According to transition-state theory on r2SCAN+rVV10, the etch step (*O)2SiF2 + HF(g) + HF(g) → (*O)SiF3 + *OH + HF(g) (HF breaking the Si-O back bond, with a second HF as the proton's relay; once the site has reacted with 1 HF) on α-cristobalite SiO2(101) with 4.9 Q3 silanols per nm² (1.63 nm² cell) (remark: this method missed its lab check on barriers; a higher saddle may lie on the way) has a log10 of the first-order rate constant in s⁻¹ for reaction of the adsorbed reactant at 25 °C of -10.8, a log10 of the first-order rate constant in s⁻¹ for reaction of the adsorbed reactant at 250 °C of -1.3 and a log10 of the first-order rate constant in s⁻¹ for reaction of the adsorbed reactant at 600 °C of 3.8.
At the transition-state theory on HSE06-D3(BJ)//r2SCAN+rVV10 level, the reaction Cl* + H* → HCl(g) (recombinative desorption) at the two atoms of the upper terrace's last dimer (Si-Cl and Si-H) on Si(001)-(2×1) with SB steps having rebonded edges and H passivation away from the reaction site (4.73 nm² cell) (remark: r2SCAN+rVV10 missed its lab check on barriers; a bare dimer is flat rather than buckled in some state; the products lie above the transition state) shows a log10(k/s⁻¹) at 400 °C of -5.6, a log10(k/s⁻¹) at 600 °C of -1.1, a log10(k/s⁻¹) at 800 °C of 1.7 and a log10(k/s⁻¹) at 1000 °C of 3.6.